RPBE//rev-vdW-DF2 predicts that the reaction Ir(MeCp)(chd)* → Ir(cyclo[CH2CHCHCHCHCH])(MeCp)* + H* on Ir(111) precovered with 1.2 (MeCp) per nm² (1.61 nm² cell, chd: 1,3-cyclohexadiene) (remark: the reactant is unbound in this method, so this means little) has a forward barrier Ea,fwd, referenced to the adsorbed reactant of 0.98 eV. HSE06 (partly with r2SCAN force constants) + Boltzmann transport (3- and 4-phonon and isotope scattering) predicts that zinc-blende GaP (F-43m) (300 K, relaxation-time approximation) has an upper cutoff frequency for 10% of the cumulative phonon thermal conductivity of 0.71 THz, an upper cutoff frequency for 50% of the cumulative phonon thermal conductivity of 2.1 THz and an upper cutoff frequency for 90% of the cumulative phonon thermal conductivity of 3.5 THz.